ωB97M-V//ωB97X-D3(BJ) gives gaseous VH(NHMe)3⁺ (cation of: hydridotris(methylamido)vanadium) a multiplicity of the electronic ground state of 1.
ωB97M-V//ωB97X-D3(BJ) gives gaseous Cu(acac)(OOH) (acac: acetylacetonate) a ground-state spin multiplicity (2S+1) of 2.
ωB97M-V//ωB97X-D3(BJ) gives gaseous Mo(CH3CH(CH3)O)I3 a ground-state spin multiplicity (2S+1) of 3.